First-principles data

SrRh2SiAs in I4mm was studied in SG4, where its volume equals 17.8 Å³ per atom.